First-principles data

- P-3m1 Ta2C(10-10) on P213 RuSi(100): r²SCAN+rVV10 shortest distance across 2.44 Å, interface dipole -0.50 eV
- LaSn3(100) on GeS(001): r²SCAN+rVV10 shortest distance across 2.77 Å, interface dipole -0.85 eV